We ran r2SCAN+rVV10 on AgAlSeS (#9) and found that its G is 18 GPa and its Young's modulus (Y) is 48 GPa.